Simulation summary

barium oxide (BaO) [P4_2/mnm, #136]
functional: PET-MAD-S 1.6 (machine-learned potential)
energy difference ΔE vs. the rock salt (B1) structure: 94.82 meV/atom

strontium oxide (SrO) [P6_3/mmc, #194], started as wurtzite
functional: MACE-MPA-0 (machine-learned potential)
energy difference ΔE vs. the rock salt (B1) structure: 47.06 meV/atom